crystal; space group; functional; result; experiment
wurtzite BeS; -; r²SCAN; "ρ 2.36 g/cm³; ΔE vs. competing phases 8 meV atom⁻¹; cohesive energy 4.59 eV per atom"; "BeS (F-43m): cohesive energy = 824 kJ/mol (heats of formation); BeS (cubic, F-43m): density = 2.36 g/cm³ (298 K)"
monoclinic AgScV₂Te₄; P2₁/m; r²SCAN; "ρ 6.21 g/cm³; ΔE vs. competing phases 33 meV atom⁻¹; cohesive energy 3.92 eV per atom"; -
orthorhombic Ba₃Yb₂Co₂N₄; Pccn; r²SCAN; "ρ 6.73 g/cm³; ΔE vs. competing phases 130 meV atom⁻¹; cohesive energy 4.28 eV per atom; density of states at the Fermi energy 0.71 per eV per atom"; -
tetragonal KIn₄(PF₆)₄Br; I4; r²SCAN; "ρ 3.47 g/cm³; ΔE vs. competing phases 57 meV atom⁻¹; cohesive energy 3.96 eV per atom"; -
trigonal Tm₃S₂; P3̄m1; r²SCAN; "ρ 8.42 g/cm³; ΔE vs. competing phases 41 meV atom⁻¹; density of states at the Fermi energy 0.51 per eV per atom"; -
orthorhombic Ba₃CeSe₇; Imm2; r2SCAN+rVV10; "ρ 5.39 g/cm³; ΔE vs. competing phases -2 meV atom⁻¹; cohesive energy 4.58 eV per atom"; -
triclinic CuPt₂SnO₇; P1̄; r2SCAN+U; "ρ 9.20 g/cm³; ΔE vs. competing phases 75 meV atom⁻¹"; -
monoclinic Sc₄OsCl₄; C2/c; r2SCAN+rVV10; "ρ 4.38 g/cm³; ΔE vs. competing phases -79 meV atom⁻¹; cohesive energy 5.15 eV per atom"; -